Formula  Case  Method  Remark  Result
amorphous gallium-zinc oxide (5:1 Ga:Zn)  Ga atom (bonded to 4 O; to 5 O without the defect; 2.44 Å from the defect) at an O vacancy holding two H (charge 0; as two H on metals; the missing O was bonded to 3 Ga; nearest metals Ga at 1.9 Å, Ga at 2.1 Å, Ga at 2.6 Å, Ga at 3.0 Å and Ga at 3.4 Å)  LAK on r2SCAN geometries  such values missed their lab check; a learned potential made the glass  ⁷¹Ga quadrupole coupling C_Q (eQV_zz/h) -20.8 MHz
a rearranged form of amorphous Al2O3 with F, after adsorbing 7.2 HF per nm²  1.11 nm² cell  HSE06//r2SCAN+rVV10  a rebuilt layer, which a real surface needn't reach; one patch of a glass that a learned potential made  change in the vacuum level from the unmodified surface, with potentials aligned deep in the slab -0.73 eV